Computed values

r2SCAN+rVV10 shifted to the HSE06 gap predicts that MnCd₄S₅ [R3m] has a computed onset above band gap of 0.12 eV, an onset of direct absorption at 10 per μm of 3.66 eV, a direct absorption at 589 nm of 0.00 per μm and an efficiency of an ideal solar cell 0.5 μm thick by direct absorption of 13.7 %.
r2SCAN+rVV10 shifted to the HSE06 gap predicts that C₂₈H₂₀CuN₆O₈S₂ [P1̄] has a computed onset above band gap of 0.15 eV, an onset of direct absorption at 10 per μm of 4.40 eV, a direct absorption at 589 nm of 0.00 per μm and an efficiency of an ideal solar cell 0.5 μm thick by direct absorption of 5.0 %.
r2SCAN+rVV10 shifted to the HSE06 gap predicts that Sn₃SrS₄ [Pm] has a computed onset above band gap of 0.08 eV, an onset of direct absorption at 10 per μm of 1.97 eV, a direct absorption at 589 nm of 15 per μm and an efficiency of an ideal solar cell 0.5 μm thick by direct absorption of 29.4 %.
r2SCAN+rVV10 shifted to the HSE06 gap gives In₂Se₃ (indium(III) selenide) [P3̄m1] a computed onset above band gap of 0.57 eV, an onset of direct absorption at 10 per μm of 2.56 eV, a direct absorption at 589 nm of 4.2 per μm and an efficiency of an ideal solar cell 0.5 μm thick by direct absorption of 12.1 %.
r2SCAN+rVV10 shifted to the HSE06 gap gives LiAgCl4 [C2/c] a computed onset above band gap of 0.17 eV, an onset of direct absorption at 10 per μm of 2.13 eV, a direct absorption at 589 nm of 8.4 per μm and an efficiency of an ideal solar cell 0.5 μm thick by direct absorption of 23.4 %.
r2SCAN+U shifted to the HSE06 gap gives RbKFeO3 [P-1] a computed onset above band gap of 0.01 eV, an onset of direct absorption at 10 per μm of 2.87 eV, a direct absorption at 589 nm of 0.00 per μm and an efficiency of an ideal solar cell 0.5 μm thick by direct absorption of 12.5 %.
r2SCAN+rVV10 shifted to the HSE06 gap predicts that BaK₂SbH [P4/mmm] has a computed onset above band gap of 0.12 eV, an onset of direct absorption at 10 per μm of 1.92 eV, a direct absorption at 589 nm of 13 per μm and an efficiency of an ideal solar cell 0.5 μm thick by direct absorption of 28.5 %.
r2SCAN+rVV10 shifted to the HSE06 gap predicts that Cs3Sc2CrTe6 [C2/m] has a computed onset above band gap of 0.21 eV, an onset of direct absorption at 10 per μm of 2.18 eV, a direct absorption at 589 nm of 7.8 per μm and an efficiency of an ideal solar cell 0.5 μm thick by direct absorption of 26.9 %.
r2SCAN+rVV10 shifted to the HSE06 gap gives AlY₃Se₆ [Cmc2₁] a computed onset above band gap of 0.20 eV, an onset of direct absorption at 10 per μm of 3.50 eV, a direct absorption at 589 nm of 0.00 per μm and an efficiency of an ideal solar cell 0.5 μm thick by direct absorption of 6.9 %.
r2SCAN shifted to the HSE06 gap predicts that PtGeS [Pca21] has a computed onset above band gap of 0.58 eV, an onset of direct absorption at 10 per μm of 2.11 eV, a direct absorption at 589 nm of 9.8 per μm and an efficiency of an ideal solar cell 0.5 μm thick by direct absorption of 15.1 %.
r2SCAN shifted to the HSE06 gap gives stannite Cu2MnSnSe4 [I-42m] a computed onset above band gap of 0.03 eV, an onset of direct absorption at 10 per μm of 1.66 eV, a direct absorption at 589 nm of 22 per μm and an efficiency of an ideal solar cell 0.5 μm thick by direct absorption of 27.3 %.
r2SCAN+rVV10 shifted to the HSE06 gap gives VAgBaS₄ [P2₁/m] a computed onset above band gap of 0.37 eV, an onset of direct absorption at 10 per μm of 2.31 eV, a direct absorption at 589 nm of 0.00 per μm and an efficiency of an ideal solar cell 0.5 μm thick by direct absorption of 14.9 %.